Simulation summary

Crystal  Space group  Method  Formation enthalpy [eV/atom]
barium gold iodide (BaAuI6)  P-1  r2SCAN+rVV10  -0.74